DFT results

Task: estimate the r2SCAN result for half-Heusler ScNiSb.
Answer: directionally averaged hole effective mass (harmonic mean) 0.319 m₀